Simulation summary

formula  space group  functional  real permittivity ε′ at 633 nm  imaginary part of the dielectric function at 633 nm
cubic Ag6 Ca12 Sn1  Im-3, no. 204  r²SCAN  -6.7  12
Ca2Au6In  P-3m1  r²SCAN  -16  15
Co2PdTe6  P-31m  r2SCAN+rVV10  -0.72  23
monoclinic Ga2 Mg3 Sn2  C2/m, no. 12  r²SCAN  13  24
rhombohedral Ag1 Al1 In2  R3m, no. 160  r²SCAN  -31  32
orthorhombic Fe1 V5  Cmmm, no. 65  r²SCAN  -6.7  35
monoclinic Au6 Sc1 Y1  C2/m, no. 12  r²SCAN  -3.4  10
hexagonal Sn2 Sr1  P6$_3$mc, no. 186  r²SCAN  21  17
tetragonal Al5 Cu4 Pd1  P4/mmm, no. 123  r²SCAN  -13  29
Pd5AlSe  P4/mmm  r²SCAN  -11  22
tetragonal Co1 Ir3  P4/mmm, no. 123  r²SCAN  -24  38
tetragonal Au2 Pd7 Ta3  I4/mmm, no. 139  r²SCAN  17  25
orthorhombic As1 Ba1 Bi1 Pt1  Cmcm, no. 63  r2SCAN+rVV10  0.70  17
Ba2GeSb2  C2/m  r2SCAN+rVV10  11  15
hexagonal Al5 Ba5 P1  P-6m2, no. 187  r²SCAN  2.3  18
orthorhombic Cu1 Ga2 La1 Pt2  Cmmm, no. 65  r²SCAN  -4.7  12